Simulation summary

B2GP-PLYP-D3(BJ)//ωB97X-D3(BJ) run on gas-phase dissociative electron attachment e⁻ + MgCp(SiH3) → MgCp + SiH3⁻ (remark: not checked against measurements) finished: thermochemical reaction threshold ΔE(0 K) = 1.34 eV